Calculated properties

r2SCAN predicts that zirconium solute at the Σ11[1-10](332) symmetrical tilt grain boundary in face-centered cubic copper (1 solute atom per 1.20 nm²) (remark: this method missed its lab check) has a lowest segregation energy, referenced to a substitutional site in bulk Cu (negative values favour segregation) of -0.85 eV.
r2SCAN gives tungsten at the coincidence-lattice interface of copper (111) with the nitrogen-terminated (111) face of TiN (most open Cu site substituted (one solute per 0.66 nm²), 4:3 commensurate cells, misorientation 30°, TiN strains -2.4% and -2.4%) (remark: not checked against measurements; an idealized interface, with no sites tried inside the TiN; the two sides sheared, so it depends on the coverage) an energy of the segregated solute minus that of the solute on a substitutional site in bulk Cu of -0.02 eV.